Crystal  Space group  Case  Functional  Result
CaMg8  I4/mmm  -  optB88-vdW  D(E) averaged from about 0.4 eV below to about 0.4 eV above E_F 0.450 states/eV per atom
Ti6IrPd  Pm-3  neutral Pd-on-Ti antisite, 32-atom cell  HSE  D(E) averaged from about 0.4 eV below to about 0.4 eV above E_F 0.863 states/eV per atom
BaCa4Mg  P4/mmm  Ag substituting for Mg, 1 in 4  GGA-PBEsol  D(E) averaged from about 0.4 eV below to about 0.4 eV above E_F 1.223 states/eV per atom
TaNb12Sb3  Pmmm  Ti_Nb (site 3 of 5), 8.33% Ti  r²SCAN  D(E) averaged from about 0.4 eV below to about 0.4 eV above E_F 0.804 states/eV per atom
V5BGe3  P63/mcm  Ga substituting for B, 1 in 4  GGA-PBEsol  D(E) averaged from about 0.4 eV below to about 0.4 eV above E_F 0.756 states/eV per atom
LaTiAlGe2  I-4m2  substitutional vanadium on the Ti site, 1 in 5  DFT-LDA  D(E) averaged from about 0.4 eV below to about 0.4 eV above E_F 0.820 states/eV per atom; DOS spin polarization near E_F 3.67 %; net magnetic moment of the simulation cell (spin only) 1.21 Bohr magnetons; maximum spin magnetic moment on a single atom 1.100 Bohr magnetons
LaAu6Si2  P4/mmm  -  MS0  D(E) averaged from about 0.4 eV below to about 0.4 eV above E_F 0.335 states/eV per atom
Ni3AgIn2  P-6m2  Zn_In (6-fold site), 1 in 12  r2SCAN+rVV10+SOC  D(E) averaged from about 0.4 eV below to about 0.4 eV above E_F 0.753 states/eV per atom